DFT results

| Crystal | Space group | Case | Theory | Computed electronic band gap [eV] | measured |
|---|---|---|---|---|---|
| Al4GeO8(001) | C2/m, no. 12 | t_film = 15.1 Å | PBE0@PBE | 4.63 | - |
| InS | P63/mmc | sheet, 1 layer | GGA-PBEsol | 1.78 | bulk InS (orthorhombic, Pnnm): band gap 1.9 eV |
| RbAgHfTe3(010) | P2_1/m, no. 11 | t_film = 12.5 Å | HSE | 1.62 | - |
| Al5As2PSb2 | C2 | - | WC | 1.16 | - |